First-principles data

DFT-r2SCAN gives Cu₄Ba₄TeSSe₄ (#2) (remark: doubtful: the cell and its end members may not have kept one structure) an energy of mixing from Ba2Cu2SSe2 and Ba2Cu2TeSe2 in the C2/m structure of 18.61 meV/atom.